Computed values

[HSE06] Sr3MgGa8(SeO3)16 (space group P1): calculated band gap = 5.63 eV